First-principles data

When Sc$_2$GaAlN$_4$ (space group I$\bar{4}$) (uniaxial strain ε = -3% along [110]) is calculated with PBEsol, the lowest q = 0 optical phonon frequency ν$_{opt}$ (minus sign if imaginary) is 206.9 cm^-1, the mean clamped-ion dielectric constant is 6.248 and the orientationally averaged refractive index in the long-wavelength limit is 2.499. We ran r2SCAN on PuIr$_3$B$_2$ (space group P6/mmm) (remark: doubtful) and found that its lowest q = 0 optical phonon frequency ν$_{opt}$ (minus sign if imaginary) is 81.70 cm^-1. When BaMgZnBi$_2$ (space group Cmc2$_1$) is calculated with MACE-MPA-0 (machine-learned potential), the lowest q = 0 optical phonon frequency ν$_{opt}$ (minus sign if imaginary) is 31.36 cm^-1. We ran HSEsol on Fr3HI2 (space group P-3m1) and found that its lowest q = 0 optical phonon frequency ν$_{opt}$ (minus sign if imaginary) is 25.12 cm^-1. When SrAg$_2$S$_2$ (space group I4/mmm) is calculated with r2SCAN, the lowest q = 0 optical phonon frequency ν$_{opt}$ (minus sign if imaginary) is 32.04 cm^-1. We ran r2SCAN+D3(BJ) on C$_4$H$_6$Cl$_{10}$Si$_4$ (space group P$\bar{1}$) (pressure: 2 GPa) and found that its lowest q = 0 optical phonon frequency ν$_{opt}$ (minus sign if imaginary) is 57.25 cm^-1. When Hg$_2$Zn$_3$SSe$_4$ (space group R3m) is calculated with Stillinger-Weber (force field), the lowest q = 0 optical phonon frequency ν$_{opt}$ (minus sign if imaginary) is 33.26 cm^-1. We ran vdW-DF2 on ordered In$_{0.5}$Ga$_{0.5}$As (space group P3m1) and found that its lowest q = 0 optical phonon frequency ν$_{opt}$ (minus sign if imaginary) is 42.83 cm^-1. When CaCd$_2$AsSb (space group P3m1) is calculated with PET-OMat-S (machine-learned potential), the lowest q = 0 optical phonon frequency ν$_{opt}$ (minus sign if imaginary) is 53.32 cm^-1. We ran PET-MAD-S 1.6 (machine-learned potential) on Sr2SiTeSe3 (space group P21/m) and found that its lowest q = 0 optical phonon frequency ν$_{opt}$ (minus sign if imaginary) is -35.74 cm^-1. We ran SevenNet-l3i5 (machine-learned potential) on RhPdBi (space group P4/nmm) and found that its lowest q = 0 optical phonon frequency ν$_{opt}$ (minus sign if imaginary) is 62.65 cm^-1. When Fe$_3$Pt$_2$Ni$_5$ (space group P4/mmm) is calculated with SevenNet-l3i5 (machine-learned potential), the lowest q = 0 optical phonon frequency ν$_{opt}$ (minus sign if imaginary) is 47.44 cm^-1. We ran SevenNet-0 (machine-learned potential) on Mg$_3$Y$_2$LuN$_3$O$_3$ (space group C2/m) and found that its lowest q = 0 optical phonon frequency ν$_{opt}$ (minus sign if imaginary) is -136.7 cm^-1. When Ga$_2$Al$_3$PAs$_4$ (space group Imm2) is calculated with GFN1-xTB (tight binding), the lowest q = 0 optical phonon frequency ν$_{opt}$ (minus sign if imaginary) is 52.39 cm^-1. When MnFe$_8$Pt$_2$Pd (space group Amm2) is calculated with MACE-MPA-0 (machine-learned potential) (remark: not the ground state), the lowest q = 0 optical phonon frequency ν$_{opt}$ (minus sign if imaginary) is 57.01 cm^-1. When Ga4Al3NSb6 (space group R3m) is calculated with MACE-MPA-0 (machine-learned potential), the lowest q = 0 optical phonon frequency ν$_{opt}$ (minus sign if imaginary) is -123.3 cm^-1.